Calculated properties

formula; system; theory; remark; result
reaction CH₂CHCHCH₂O* + O* → CH₂CHCHCHO* + OH* on the Ru(0001) surface; -; rev-vdW-DF2; not checked against measurements; reaction energy (each species adsorbed separately) 0.28 eV
clean C54-TiSi₂(001); reaction RuCpEt(CO)2 → Ru(C5H5)Et(CO)* + CO* (RuCpEt(CO)2 = dicarbonyl(cyclopentadienyl)(ethyl)ruthenium), 1.57 nm² supercell; rev-vdW-DF2//r2SCAN+rVV10; "not checked against measurements; other bonds change too; the slab has a lower form"; reaction energy (from the separated reactants to the adsorbed products) -2.58 eV
Mo(110) with a terrace I coverage of 0.9 nm⁻²; etch step *MoI + *I → MoI2(g) (the Mo is an adatom, and takes I from the terrace), 1.12 nm² surface cell; r2SCAN+rVV10; not checked against measurements; reaction energy (to the adsorbed products, before desorption) 0.13 eV
pristine Pt(111); reaction MoOF4 → MoF4* + O*, 1.07 nm² supercell; RPBE//r2SCAN+rVV10; "not checked against measurements; its electronic state is in doubt"; reaction energy (from the separated reactants to the adsorbed products) 1.66 eV
bare TiN(100) slab; "reaction Ru(tmm)(CO)3 → Ru(tmm)(CO)2* + CO* (Ru(tmm)(CO)3 = tricarbonyl(trimethylenemethane)ruthenium) at a full inhibitor layer of thiophene (bound by thiophene → C4H3S* + ½ H2; 3.9 per nm²), less one molecule per cell,, 1.78 nm² supercell"; rev-vdW-DF2//r2SCAN+rVV10; not checked against measurements; reaction energy (from the separated reactants to the adsorbed products) 0.22 eV
amorphous Si₃N₄ film surface with NH₂ and NH site densities of 4.3 and 4.3 nm⁻², respectively; "reaction Mo(CO)6 → Mo(CO)5* + CO at a full inhibitor layer of acetylacetone (enol) (bound by Hacac + NH2* → C5H7O2* + NH3; 3.4 per nm²), less one molecule per cell,, 1.16 nm² supercell"; optB88-vdW//r2SCAN+rVV10; "not checked against measurements; its edge-sharing tetrahedra may be unusually reactive; one patch of a glass that a learned potential made; the slab has a lower form"; "reaction energy (from the separated reactants to the adsorbed products) 0.71 eV; reaction energy (from the separated reactants to the separated products) 0.87 eV"
scission of surface-bound CHC(O)O into surface-bound CO₂ and CH on Ir(111); -; optB88-vdW//rev-vdW-DF2; not checked against measurements; reaction energy (each species adsorbed separately) -0.70 eV
SiI₂* dissociation to SiI* + I* on Si-terminated IrSi(011) (cell axes ordered b < a < c); -; rev-vdW-DF2; "not checked against measurements; an adsorbate has partly split"; reaction energy (each species adsorbed separately) 0.01 eV
pristine Cu(111); "reaction RuO4 → RuO3* + O* at a full inhibitor layer of butylamine (bound by BuNH2 → C4H10N* + ½ H2; 6.1 per nm²), 1.48 nm² supercell"; rev-vdW-DF2//r2SCAN+rVV10; not checked against measurements; reaction energy (from the separated reactants to the adsorbed products) -0.88 eV
CH₂CHC(O)CHCHCHC* → CH₂CHC(O)CHCCHC* + H* on Ni(111); -; RPBE//rev-vdW-DF2; "not checked against measurements; close to its periodic image, so may depend on the cell's size"; reaction energy (each species adsorbed separately) 0.25 eV
pristine W(110); "reaction APTES → C9H22NO3Si* + H* (by C-H scission; APTES = (3-aminopropyl)triethoxysilane), 1.13 nm² supercell"; r2SCAN+rVV10; not checked against measurements; reaction energy (from the separated reactants to the adsorbed products, with the surface annealed) -3.54 eV
loss of one H atom from adsorbed CH₃CHCH₂ to the Al/Ni-terminated NiAl(110) surface, leaving CH₂CHCH₂* and H*; -; rev-vdW-DF2; not checked against measurements; reaction energy (each species adsorbed separately) 0.17 eV
the reaction CHNC(CH3)NC* → CNC(CH3)NC* + H* on Co/Si-terminated CoSi(100); -; RPBE//rev-vdW-DF2; not checked against measurements; reaction energy (each species adsorbed separately) 0.12 eV
non-crystalline SiO₂ with 4.1 surface OH groups per square nanometer; "reaction O-H* + MoCp2H2 → O-MoH(C5H5)2* + H2 (MoCp2H2 = bis(cyclopentadienyl)dihydridomolybdenum) at a full inhibitor layer of (dimethylamino)trimethylsilane (bound by SiMe3(NMe2) + H* → SiC3H9* + C2H7N; 2.8 per nm²), less one molecule per cell,, 1.45 nm² supercell"; ωB97M-V//r2SCAN+rVV10; "not checked against measurements; one patch of a glass that a learned potential made; the slab has a lower form"; "reaction energy (from the separated reactants to the adsorbed products) -0.01 eV; reaction energy (from the separated reactants to the separated products) -0.06 eV"
non-crystalline Ta₂O₅ with 4.7 surface OH groups per square nanometer; reaction O-H* + Ru(EtCp)2 → O-Ru(EtCp)* + EtCpH (Ru(EtCp)2 = bis(ethylcyclopentadienyl)ruthenium), 1.27 nm² supercell; ωB97M-V//r2SCAN+rVV10; "not checked against measurements; one patch of a glass that a learned potential made; the slab has a lower form"; "reaction energy (from the separated reactants to the adsorbed products) 0.03 eV; reaction energy (from the separated reactants to the separated products) 1.01 eV; desorption energy of the gaseous product 0.99 eV"
CHCHCH_ads → CHCHC_ads + H_ads on silicon-terminated tetragonal WSi₂(112); -; RPBE//rev-vdW-DF2; not checked against measurements; reaction energy (each species adsorbed separately) -0.52 eV